DFT results

| crystal | space group | method | net magnetization [μB per atom] |
|---|---|---|---|
| RuMnBr6 | P-31m | r2SCAN+U | 0.38 |
| Cu2N2ICl | Pmn2_1 | DFT (r2SCAN) | 0.00 |
| MgBaO2 | P4/mmm | r2SCAN+U | 0.00 |
| CoNa3F6 | P-1 | r2SCAN+U | 0.00 |